Simulation summary

Formula, Symmetry, Method, Result
ZrMnFe, Imma, r2SCAN, volume 15.3 Å³/atom
Cs3AuF2, Pmc21, HSE06, calculated band gap 2.88 eV
strontium tantalum oxynitride, Cc, r2SCAN, "electrons per atom (filled shells, Ta 5d) 2.5; band centre from the valence band top (filled shells, Ta 5d) -4.25 eV; electrons per atom (filled shells, O 2p) 5.1; band centre from the valence band top (filled shells, O 2p) -3.69 eV; electrons per atom (filled shells, N 2p) 4.3; band centre from the valence band top (filled shells, N 2p) -2.34 eV"
Mg2Pd2Au3, C2/m, r2SCAN, nearest neighbours (Mg–Pd) 2.75 Å; nearest neighbours (Au–Au) 2.81 Å; nearest neighbours (Mg–Au) 2.82 Å
Tl2PbGeS4, P21/c, r2SCAN+rVV10, electron density of states mass 0.97 m_e; effective density of conduction states at 300 K 2.4e+19 per cm³; distance to the next conduction band 0.03 eV; hole mass 1.5 m_e; hole density of states mass 4.4 m_e; effective density of valence states at 300 K 2.3e+20 per cm³
KSr2OsO5, Immm, r2SCAN, energy of formation -2.21 eV/atom
CaZnOSe, P6_3mc, r2SCAN, shear modulus 33.4 GPa; Young's modulus 86.4 GPa; Poisson ratio 0.29; density 4.45 g/cm³; hydrostatic bulk modulus 68.0 GPa; universal anisotropy index 0.07
K3PuF6, P2_1/c, r2SCAN+U, mean Bader basin volume (K) 20.2 Å³; mean Bader basin volume (Pu) 19.3 Å³; mean Bader basin volume (F) 18.6 Å³
K2ZnGeF6, R-3, r2SCAN, electron mass (in the ab plane) 0.67 m_e; electron mass (along c) 0.98 m_e
SbAsP2, R3m, r2SCAN+rVV10, reflectance (450 nm) 53 %; reflectance (550 nm) 55 %; reflectance (633 nm) 50 %; reflectance (650 nm) 49 %
Cs2ZrI4Br2, C2/m, r2SCAN+rVV10, hole mass (along b) 0.75 m_e; hole mass (at 14° from c) 5.0 m_e; hole mass (at 14° from the normal to the bc plane) 20 m_e
La3PdZn, C2/m, r2SCAN, mean Bader charge (La) 0.97 e; mean Bader charge (Pd) -1.65 e; mean Bader charge (Zn) -1.26 e